Computed values

According to r2SCAN meta-GGA, a (101)-oriented film of EuAgSeF (≈11 Å thick, Se → Te substitution at the outermost Se sites) has a density of states within about 0.2 eV of the Fermi level of 1.213 states/eV per atom, a spin polarisation near the Fermi level of 98.74 % and a largest spin moment on one atom of 6.804 μB. At the DFT-LDA level, Sc-site Lu in a sheet of scandium oxybromide (1 out of 8) shows an electron affinity of 4.25 eV. At the HSE06 hybrid DFT level, Fr2ThI6 (space group P-3m1, No. 164) shows a lattice constant a of 8.662 Å, a lattice constant c of 7.164 Å, a density of 5.135 g/cm³, a mean distance to the nearest neighbour of 3.323 Å and a shortest distance between two atoms of 3.064 Å. At the r2SCAN meta-GGA level, Zn-site Ag in stannite-type CZTS (1 out of 4) shows a computed widest gap near the Fermi level of 0.386 eV and a computed gap between filled and empty levels of 0.000 eV. According to r2SCAN meta-GGA, Cu-site Zn in Hf4PdCu (space group Cmmm, No. 65) (1 out of 6) has a substitution energy of -0.22 eV. According to r2SCAN meta-GGA, a (100)-oriented film of FePtNi (~8 Å thick, indexed on the ordered crystal's axes, outermost Fe replaced by Pd) has a work function of 5.05 eV. At the SOGGA11 level, a neutral Mn vacancy in Nb2CrMn (space group Fm-3m, No. 225) (relative to the pure elements, supercell of 32 atoms) (remark: doubtful: it includes the strain energy of another functional's geometry) shows a formation energy of 1.96 eV. According to r2SCAN meta-GGA, Al-site Zn in Hf3RhCu2Al3 (space group P31m, No. 157) (1 out of 9) has a substitution energy of 0.85 eV. At the r2SCAN meta-GGA level, PtSbSe (11-20) (space group P3m1, No. 156) (15.5 Å thick film) shows a surface energy of 0.77 J/m2. At the DFT (PBEsol) level, a neutral Y antisite on the Mg site in MgYSn2 (space group I-42m, No. 121) (periodic cell with 32 atoms) shows a density of states within about 0.4 eV of the Fermi level of 0.321 states/eV per atom. According to vdW-DF3-opt2, AuTlS2 (100) (space group P4/mbm, No. 127) (7.4 Å thick film) has an ionization potential of 5.53 eV. At the DFT-LDA level, SrAgVTe3 (001) (space group P21/m, No. 11) (9.4 Å thick film) shows a work function of 4.87 eV. At the r2SCAN meta-GGA level, ordered In0.5Ga0.5As0.5Sb0.5 (space group P3m1, No. 156) shows a bulk modulus of 55 GPa. At the r2SCAN-L level, Mg5Zn (space group P4/mmm) (remark: doubtful: it includes the strain energy of another functional's geometry) shows a formation energy of -0.01 eV/atom. At the r2SCAN meta-GGA level, ordered In0.25Ga0.75Sb (space group Pm-3m, No. 221) shows a density of 6.759 g/cm³, a mean distance to the nearest neighbour of 2.920 Å, a lattice constant a of 5.841 Å, a mean distance from In to its 6 nearest neighbours of 2.920 Å and a mean distance from Ga to its 6 nearest neighbours of 2.920 Å. According to r2SCAN+D3(BJ), a neutral Se vacancy (site 1 of 2) in InGa3Te2Se2 (space group R3m) (32-atom cell, from the pure elements) has a formation energy of 2.84 eV.